Task: estimate the DFT-LDA result for TiCr₃Fe₄S₈ (space group P3̄m1) (remark: not the ground state; doubtful: it includes the strain energy of another functional's geometry).
Answer: excess enthalpy over a mechanical mixture of P3̄m1 TiFeS₂ and P3̄m1 CrFeS₂ 1.917 meV atom⁻¹

Q: What does PET-OMAD-S (machine-learned potential) give for ordered Rb₀.₅K₀.₅H (space group R3̄m)?
A: The isotropic shear modulus μ (Hill approximation) is 8.63 GPa, the Hill-averaged Young's modulus is 20.78 GPa, the C11 is 24.49 GPa, the C12 is 5.13 GPa, the C13 is 6.61 GPa and the C33 is 19.90 GPa.

Q: What does DFT-LDA give for Ag (1 1 1) (12.0-Å-thick slab)?
A: The γ_surf is 1.34 J/m2.
When Ag (Fm-3m) is measured, the mean surface energy is 1.14 J/m².

Q: What does r2SCAN meta-GGA give for ordered Co₂Hf₀.₅Zr₀.₅Si₂ (space group C2/m)?
A: The volume is 13.2 Å³/atom.

Q: What does WC give for a sheet of TiSe2 (under +3% of biaxial strain in its plane)?
A: The workfunction is 5.35 eV.

Q: What does DFT (PBE) give for Ga₃PAs₂ (space group P3m1)?
A: The calculated largest energy gap near the Fermi level is 0.492 eV and the calculated E_gap (HOMO-LUMO) is 0.492 eV.

Task: estimate the DFT (PBE) result for rhombohedral Sb (0001) (space group R3̄m) (11.0-Å-thick slab) (remark: doubtful: it includes the strain energy of another functional's geometry).
Answer: γ_surf 0.17 J/m2

Q: What does DFT (PBE) give for FeIn₂S₄ (space group Fd3̄m)?
A: The lattice constant a is 10.67 Å.
When it is measured, a = 10.618 Å (indite, disordered cation model).

Task: estimate the DFT (PBE) result for Cu₆HfFeSb₄ (space group I4mm).
Answer: net magnetization 0.24 μB per atom

Q: What does DFT (PBE) give for the (010) surface of HfTiSi2 (space group P21/m) (5.5 Å film)?
A: The density of states within about 0.2 eV of the Fermi energy is 0.497 states/eV per atom.

Task: estimate the r2SCAN meta-GGA result for MgSiN₂ (112̄0) (space group P3m1) (9.3-Å-thick slab).
Answer: γ_surf 0.97 J/m2

Q: What does LDA+U give for Mg2HfZrTi2O10 (space group Cm)?
A: The calculated electronic band gap is 3.35 eV.

Task: estimate the HSE06@PBE result for Li₂Si₂O₅ (space group Ccc2).
Answer: calculated electronic band gap 7.24 eV

Q: What does DFT (PBE) give for a (0001) film of GaAlO3 (about 9 Å thick, with Y for the outermost Ga)?
A: The mean distance to the closest neighbouring atom is 1.899 Å, the vertical distance between the top and bottom atoms is 8.101 Å and the distance from a substituent to the closest unsubstituted atom of the slab is 2.044 Å.

Q: What does rev-vdW-DF2 give for ordered NbAs₁.₅P₀.₅ (0 1 0) (space group Cm) (8.3-Å-thick slab)?
A: The calculated electronic band gap is 0.00 eV.

Q: What does r2SCAN meta-GGA give for the Fe_Pd defect in Pd₂PtNi₅ (space group P4/mmm) (dopant: Fe, 12.5%)?
A: The density of states within about 0.4 eV of the Fermi energy is 1.046 states/eV per atom, the spin polarisation near the Fermi level is -70.16 %, the net magnetic moment of the simulation cell (spin only) is 22.92 μB and the largest local magnetic moment (spin contribution) is 3.223 μB.

Task: estimate the DFT (PBE) result for the (110) surface of MoPAs (space group Cmc21) (12.4 Å film).
Answer: workfunction 4.92 eV

Q: What does DFT (PBEsol) give for a (001) thin film of HfC (thickness of about 12 Å, with substitution of the outermost Hf by Nb)?
A: The density of states within about 0.2 eV of the Fermi energy is 0.178 states/eV per atom.

Q: What does DFT (PBE) give for the (100) surface of TiSiO4 (space group Cmmm) (6.3 Å film)?
A: The electron affinity is 4.64 eV.

Q: What does DFT-LDA give for a two-dimensional (2D) nanosheet of InS (space group P6̄m2) (2L)?
A: The calculated electronic band gap is 1.32 eV.
When bulk InS (orthorhombic, Pnnm) is measured, the band gap is 1.9 eV.

Q: What does DFT (PBE) give for AuSbTe₂ (112̄0) (space group R3m) (4.1-Å-thick slab)?
A: The electron affinity is 3.88 eV.

Task: estimate the DFT (PBE) result for Nb substituting for Mo in Ti2MoSi6 (space group C222) (1 in 4).
Answer: substitutional energy -0.20 eV

Task: estimate the r2SCAN meta-GGA result for oP10-CrB₄ (0 1 0) (10.9-Å-thick slab).
Answer: density of states within about 0.2 eV of the Fermi energy 0.281 states/eV per atom

Task: estimate the DFT (PBEsol) result for B₂NP (112̄0) (space group R3m) (5.8-Å-thick slab).
Answer: valence band maximum below the vacuum level 5.36 eV